Simulation summary

* Pr-doped tetragonal (P42/nmc) Hf0.5Zr0.5O2 with Pr on 6.25% of cation sites and compensating vacancies on 1.56% of O sites, fully relaxed Hf15Zr15Pr2O63 supercell, one special quasi-random structure: r2SCAN+rVV10 (remark: the tetragonal cell is distorted, and is tetragonal only on average) effective coordination number of O 3.3, mean bond length of O 2.150 Å
* La-doped tetragonal (P42/nmc) Hf0.25Zr0.75O2 with La on 6.25% of cation sites and compensating vacancies on 1.56% of O sites, fully relaxed Zr23Hf7La2O63 supercell, one special quasi-random structure: r2SCAN+rVV10 effective coordination number of O 3.3, mean bond length of O 2.155 Å